Computed values

## vapor-phase ligand metathesis of PtF6 with SiH2Cl2 giving PtClF5 and SiH2ClF
ωB97X-D3(BJ) results
transition-state entropy at 298 K and 1 bar relative to the separated reactants, triplet path, step 1 of 2: -143.6 J/(mol K)
zero-point vibrational energy contribution to the TS enthalpy for step 1 of 2 relative to the separated reactants, triplet path: 1.6 kJ mol⁻¹

## gas-phase F/N(CH3)2 exchange between MoF5 and Al(N(CH3)2)3 yielding Mo(N(CH3)2)F4 and Al(N(CH3)2)2F
ωB97X-D3(BJ) results
transition-state entropy at 298 K and 1 bar (relative to the separated reactants, doublet path, step 2 of 2): -217.7 J/(mol K)
zero-point contribution to the transition-state enthalpy (relative to the separated reactants, doublet path, step 2 of 2): 10.6 kJ/mol

## gas-phase reaction Al(CH3CH(CH3)O)(CH3)2 + Si(OH)3(Si(OH)3) → Al(CH3CH(CH3)O)(Si(OH)3)(CH3) + Si(OH)3(CH3), second reactant: a molecular model of an oxygen vacancy, which is an Si-Si bond; surface modeled: silica
ωB97X-D3(BJ) results
remark: another of the model's groups binds in the highest saddle, which may lie too low
TS entropy at 298 K and 1 bar relative to separated reactants (singlet pathway, step 1 of 2): -263.8 J/(mol K)
ZPE contribution to ΔH‡ referenced to infinitely separated reactants (singlet channel, step 1 of 2): 13.6 kJ mol⁻¹

## vapor-phase ligand metathesis of RhCl3 with Ga(CH3)3 giving Rh(CH3)Cl2 and Ga(CH3)2Cl
ωB97X-D3(BJ) results
remark: a ground state's spin is unsure
TS entropy at 298 K and 1 bar relative to separated reactants (singlet pathway, step 2 of 2): -195.0 J/(mol K)
ZPE contribution to ΔH‡ referenced to infinitely separated reactants (singlet channel, step 2 of 2): 9.3 kJ mol⁻¹